Calculated properties

Q: What does PBE0-D3(BJ) give for gaseous Nb(SiH3)F4?
A: The interatomic distance between the central niobium atom and the silicon atom of the ligand is 2.645 Å, the shortest Nb-F bond length (center to ligand) is 1.837 Å, the maximum centre–ligand Nb–F bond distance is 1.864 Å, the q_IAO of the central Nb is 1.85 e and the q_Bader(Nb), central atom is 2.56 e.

Task: estimate the PBE0-D3(BJ) result for gaseous Nb(SiMe3)F4.
Answer: interatomic distance between the central niobium atom and the silicon atom of the ligand 2.654 Å, shortest Nb-F bond length (center to ligand) 1.845 Å, maximum centre–ligand Nb–F bond distance 1.870 Å, q_IAO of the central Nb 1.79 e and q_Bader(Nb), central atom 2.44 e

Task: estimate the ωB97X-D3(BJ) result for the gas-phase silylation Nb((CH3)3CN)(N(CH3)2)3 + Si2H6 → Nb((CH3)3CN)(N(CH3)2)2(SiH3) + SiH3N(CH3)2.
Answer: length of the new niobium–silicon bond in the first reaction product 2.62 Å, MBO(Nb–Si) for the new bond in the first product 0.87, Hirshfeld charge of Nb in the first product 0.67 e, Si-N distance (new bond, second product) 1.72 Å, second-product Mayer bond order for the newly created Si–N bond 1.11 and charge on the silicon centre in the second product by Hirshfeld partitioning 0.34 e